{"compound": "Hf3ZrO8", "space_group": "P1", "system": "Nb on Zr's site", "method": "r2SCAN with HSE06 band edges", "E_rel (h⁺ capture at q = 0) [eV]": 0.84, "mean energy of the phonons coupled to hole capture by a centre of charge 0 [meV]": 72, "lower limit of the Huang-Rhys parameter for hole capture at q = 0": 11.6, "spectral width of the emission at T = 300 K (h⁺ capture, initial q = 0) [eV]": 0.61}